{"compound": "bare NiSi(010), in the setting Pnma, whose b is the shortest axis", "system": "surface Ni atom (bonded to 4 Si, and to Cl of the adsorbate; 0.2 Å above the adsorbate-free surface's top heavy atom) beside reacted SiHCl3 (split into Cl2HSi (on Ni and Si) and Cl (on Si)), coverage 0.89 per nm²", "method": "RPBE ΔSCF on r2SCAN+rVV10 geometries", "remark": "its lab check passed, but had no case like this; the thin slab distorts; the surface is metastable, as it has a lower form; its calibration, in a metal, may not carry over; other products may be lower", "Ni 2p3/2 XPS peak position on a Fermi-referenced binding-energy scale calibrated with one measured line [eV]": 852.79}
{"compound": "bare, unpassivated (110) NiAl", "system": "surface Ni atom (bonded to 6 Al and 4 Ni, and to O of the adsorbate; 0.2 Å below the adsorbate-free surface's top heavy atom) beside reacted CO2 (split into O (on Al and Ni) and CO (on Ni)), surface coverage 1.08 nm⁻²", "method": "RPBE ΔSCF on r2SCAN+rVV10 geometries", "remark": "its lab check passed, but had no case like this; other products may be lower", "Ni 2p3/2 XPS peak position on a Fermi-referenced binding-energy scale calibrated with one measured line [eV]": 852.48, "Ni 2p3/2 core-level shift with respect to the substrate line [eV]": -0.39}